formula	symmetry	method	crystallographic density Dx [g cm⁻³]	avg. NN distance rNN [Å]	lattice constant a [Å]	b-axis length [Å]	unit cell dimension c [Å]	angle between the a and c axes of the conventional cell [°]
Rb2AcYTe2S2	P2/m	DFT-r2SCAN	4.629	3.081	7.775	4.507	8.743	109.3